Computed values

## CoInCrS₃ [P2₁/m]
r2SCAN results
plasma frequency: 0.97 eV
rms Fermi velocity: 2.28 ×10⁵ m/s
resistivity times mean free path: 124 ×10⁻¹⁶ Ω m²
lowest plasma frequency: 0.18 eV
highest plasma frequency: 1.22 eV
resistivity times mean free path along best axis: 80.8 ×10⁻¹⁶ Ω m²

## Sr₂Pt₄Sn₃Sb [P4̄m2]
r2SCAN results
plasma frequency: 4.42 eV
rms Fermi velocity: 6.27 ×10⁵ m/s
resistivity times mean free path: 16.6 ×10⁻¹⁶ Ω m²
lowest plasma frequency: 2.16 eV
highest plasma frequency: 5.20 eV
resistivity times mean free path along best axis: 11.9 ×10⁻¹⁶ Ω m²

## Ba₂Mg₄SnGe₃ [P4̄m2]
r2SCAN results
plasma frequency: 4.27 eV
rms Fermi velocity: 9.88 ×10⁵ m/s
resistivity times mean free path: 31.6 ×10⁻¹⁶ Ω m²
lowest plasma frequency: 0.48 eV
highest plasma frequency: 5.22 eV
resistivity times mean free path along best axis: 21.3 ×10⁻¹⁶ Ω m²

## AgInSbSe4 [Imma]
r2SCAN+rVV10 results
plasma frequency: 2.06 eV
rms Fermi velocity: 3.47 ×10⁵ m/s
resistivity times mean free path: 41.1 ×10⁻¹⁶ Ω m²
lowest plasma frequency: 1.90 eV
highest plasma frequency: 2.20 eV
resistivity times mean free path along best axis: 39.4 ×10⁻¹⁶ Ω m²

## Pt₂AuZn₇ [P3m1]
r2SCAN results
plasma frequency: 6.80 eV
rms Fermi velocity: 10.3 ×10⁵ m/s
resistivity times mean free path: 11.5 ×10⁻¹⁶ Ω m²
lowest plasma frequency: 5.77 eV
highest plasma frequency: 7.26 eV
resistivity times mean free path along best axis: 10.2 ×10⁻¹⁶ Ω m²

## Rh2AsTe [P4mm]
r2SCAN+rVV10 results
plasma frequency: 3.61 eV
rms Fermi velocity: 5.86 ×10⁵ m/s
resistivity times mean free path: 22.8 ×10⁻¹⁶ Ω m²
lowest plasma frequency: 1.36 eV
highest plasma frequency: 4.32 eV
resistivity times mean free path along best axis: 16.2 ×10⁻¹⁶ Ω m²

## Sc₂CuIn₈ [P4/mmm]
r2SCAN results
plasma frequency: 4.52 eV
rms Fermi velocity: 6.78 ×10⁵ m/s
resistivity times mean free path: 17.9 ×10⁻¹⁶ Ω m²
lowest plasma frequency: 3.77 eV
highest plasma frequency: 4.84 eV
resistivity times mean free path along best axis: 16.3 ×10⁻¹⁶ Ω m²

## La₂MnIr₄P₃ [P4̄m2]
r2SCAN results
plasma frequency: 1.58 eV
rms Fermi velocity: 1.84 ×10⁵ m/s
resistivity times mean free path: 40.7 ×10⁻¹⁶ Ω m²
lowest plasma frequency: 1.54 eV
highest plasma frequency: 1.60 eV
resistivity times mean free path along best axis: 40.6 ×10⁻¹⁶ Ω m²

## LaCoP [P6₃/mmc]
r2SCAN results
plasma frequency: 3.00 eV
rms Fermi velocity: 3.21 ×10⁵ m/s
resistivity times mean free path: 19.7 ×10⁻¹⁶ Ω m²
lowest plasma frequency: 1.43 eV
highest plasma frequency: 3.53 eV
resistivity times mean free path along best axis: 14.3 ×10⁻¹⁶ Ω m²

## Sc2Rh2In [Immm]
r2SCAN results
plasma frequency: 4.20 eV
rms Fermi velocity: 4.31 ×10⁵ m/s
resistivity times mean free path: 13.4 ×10⁻¹⁶ Ω m²
lowest plasma frequency: 3.12 eV
highest plasma frequency: 5.18 eV
resistivity times mean free path along best axis: 9.57 ×10⁻¹⁶ Ω m²

## LaSnGe [Cmcm]
r2SCAN results
plasma frequency: 4.01 eV
rms Fermi velocity: 6.03 ×10⁵ m/s
resistivity times mean free path: 20.7 ×10⁻¹⁶ Ω m²
lowest plasma frequency: 1.42 eV
highest plasma frequency: 5.34 eV
resistivity times mean free path along best axis: 12.0 ×10⁻¹⁶ Ω m²

## Y₃Pd₈Ag [R3m]
r2SCAN results
plasma frequency: 3.29 eV
rms Fermi velocity: 3.85 ×10⁵ m/s
resistivity times mean free path: 18.4 ×10⁻¹⁶ Ω m²
lowest plasma frequency: 3.04 eV
highest plasma frequency: 3.41 eV
resistivity times mean free path along best axis: 17.5 ×10⁻¹⁶ Ω m²